Computed values

Crystal & Functional & Remark & Density of states within about 0.4 eV of the Fermi level [states/eV per atom] \\
\hline
NiAs-type aluminum arsenide & r2SCAN & doubtful & 0.175 \\